With PBEsol, we obtain for the (10-10) surface of Ti4Ru [R-3m] (6.4 Å film) a surface formation energy of 2.49 J/m². Calculations on FePd3(11-20) surface [R-3m, rhombohedral] (8.2 Å film) with HSE06 (remark: doubtful: it includes the strain energy of another functional's geometry) yield a surface formation energy of 1.49 J/m².